First-principles data

TaSi2 (tantalum disilicide) (P6222), tungsten diffusing by the vacancy mechanism, on Ta's site, paired with a vacancy of Ta; PBEsol on r2SCAN geometries (remark: not checked against measurements; a lower path may be missing; activation energies built on it missed their lab check); migration barrier (in all three dimensions): 5.80 eV; top of the highest hop in which the guest moves (above the lowest guest-vacancy pair): 5.75 eV